Calculated properties

Q: What does RPBE//rev-vdW-DF2 give for the reaction Mo((CH3)3CN)2Cl2* + Al(CH3)2* → Mo((CH3)3CN)2Cl* + Al(CH3)2Cl* on Mo(110) (remark: a lower path, on which other bonds change too, may exist; the barrier may be far too high, as the path may not begin at the reactant's lowest pose; further bonds break past the saddle)?
A: The transition-state energy relative to the separately adsorbed reactants is 1.14 eV.

Q: What does rev-vdW-DF2 give for the reaction Ru(acac)3* + H* → Ru(acac)2* + Hacac* on Al-terminated RuAl(100) (Hacac: acetylacetone (enol), acac: acetylacetonate) (remark: this method missed its lab check; the path may rise further; only an estimate, as no saddle converged)?
A: The transition-state energy relative to the separately adsorbed reactants is 0.17 eV.